{"compound": "Sr2Y2O4IBr", "space_group": "P4mm, no. 99", "system": "1/1 SL", "method": "r2SCAN", "hole conductivity effective mass (directional harmonic mean) [m_e]": 2.607}
{"compound": "NbMoS4", "space_group": "R-3m, no. 166", "system": "1/1 SL", "method": "RPA@r2SCAN", "formation energy from the elements [eV per atom]": -0.95}
{"compound": "2H-YCuO2", "method": "MACE-MPA-0 (machine-learned potential)", "formation energy from the elements [eV per atom]": -2.51}
{"compound": "Sc2HfZrN4", "space_group": "P4/mmm, no. 123", "system": "1/1 SL", "method": "r2SCAN-L", "calculated band gap [eV]": 0.00}